Simulation summary

Lu4Pt2CoNiSb4 (R3m)
functional: PBEsol
remark: doubtful: the cell and its end members may not have kept one structure
alloy formation enthalpy from the R3m parent compounds Lu$_{2}$PtNiSb$_{2}$ and Lu$_{2}$PtCoSb$_{2}$: -2.194 meV/atom